| formula | space group | system | theory | remark | result |
|---|---|---|---|---|---|
| ordered W0.5Mo0.5Si2 | Cmmm | (0 1 0) surface, 11.7 Å film | DFT-PBEsol | - | surface energy per unit area 2.72 J/m^2 |
| cesium triiodide (CsI3) | Pnma | (0 0 1) surface, 5.0 Å film | HSE06@PBE | - | conduction band minimum below the vacuum level 3.68 eV |
| CdMnTe2 | P3m1 | - | DFT-PBEsol | not the ground state | maximum local spin moment 4.262 Bohr magnetons |
| ordered BeSe0.25S0.75 | P-43m | - | DFT-PBE | - | mean clamped-ion dielectric constant 5.458; static refractive index n(0) averaged over directions 2.336; signed birefringence (n_ε − n_ω) 0.000 |